formula	case	method	remark	result
surface reaction BF2_ads → BF_ads + F_ads on Mo(321) with 23.4 × 10¹⁴ cm⁻² of preadsorbed B	1.11 nm² cell	RPBE//rev-vdW-DF2	the layer has a lower arrangement that the search missed; the barrier may be too high, as the path starts above the reactants' lowest state; the surface itself rearranges; the layer rearranges into a lower form than its reference	activation barrier from the adsorbed reactant 1.03 eV; energy of the transition state less that on the clean surface, both relative to the gas 0.50 eV
reaction TiCpCl2* → TiCpCl* + Cl* on Si-terminated C54-TiSi2(111)	-	RPBE//rev-vdW-DF2	-	activation barrier from the adsorbed reactant 0.37 eV